polar orthorhombic (Pca21) HfO2 with Al on 6.25% of the cation sites and compensating vacancies on 1.56% of the O sites, with the dopants filling adjacent cation planes in turn, normal to the polar phase's c axis, stress-free, Hf30Al2O63 cell; r2SCAN+rVV10; volume per cation site: 32.88 Å³; mean polar displacement of the anions from their fluorite sites: 0.256 Å